Simulation summary

Crystal; Symmetry; Method; Result
VSnS3; Pnma; r2SCAN+rVV10; "magnetisation 0.14 T; spin polarisation at Fermi level 66 %"
Mn3V2Si3O12; P-1; r2SCAN+U; magnetisation 1.07 T
Ga2CuPtTi2; P-6m2; DFT-r2SCAN; "magnetisation 0.21 T; spin polarisation at Fermi level -4 %"
AuNi9Fe2; P4/mmm; DFT-r2SCAN; "magnetisation 1.07 T; spin polarisation at Fermi level -56 %"